First-principles data

r2SCAN+rVV10 predicts that the reaction O-H* + VO(OiPr)3 → O-V(OH)(OiPr)3* (addition across a double bond) on silanol-terminated SiO₂(101) in the α-cristobalite structure, α_OH = 4.9 OH/nm² (single silanols only) (1.63 nm² supercell) has a H-O bond length of the newly formed bond in the product of 0.97 Å and a V-O bond length of the newly formed bond in the product of 1.93 Å.